Calculations on tetragonal Ru3Si in No. 123 with r2SCAN yield a density of 10.59 g/cm^3, a formation energy ΔE_cp relative to the most competing phases of 76 meV per atom, a cohesion energy of 6.14 eV/atom and a density of states at the Fermi level of 0.61 per eV per atom.